First-principles data

With r²SCAN, we obtain for chlorine trapped by the rhodium vacancy in orthorhombic RhSi in Pnma, No. 62 (Cl next to 4 Si and 1 Rh) (remark: rough, from a coarse k-mesh) a relaxation volume of 10.6 Å³. With HSE, we obtain for a N-for-C substitution adjacent to a N-for-C substitution in 4H-SiC in P6_3mc, No. 186 (in its lowest form at each charge) (remark: not checked against measurements) a relaxation volume (charge 0) of -0.7 Å³, a slope of the formation energy with tensile biaxial strain in the (001) plane (charge 0) of -64 meV/%, a slope of the formation energy with tensile strain under uniaxial stress along [100] (charge 0, minimum over orientations) of -62 meV/% and a slope of the formation energy with tensile strain under uniaxial stress along [100] (charge 0, maximum over orientations) of 49 meV/%. Calculations on interstitial He in Pt in Fm-3m (another low site, He next to 6 Pt, 1.97 Å from the nearest ideal Pt site) with r²SCAN (remark: run without spin, though r2SCAN would give the crystal moments; rough, from a coarse k-mesh) yield a relaxation volume of 9.4 Å³. With r²SCAN, we obtain for the bound vacancy–boron pair in cubic Nb in Im-3m, No. 229 (B next to 11 Nb) (remark: rough, from a coarse k-mesh) a relaxation volume of -10.5 Å³.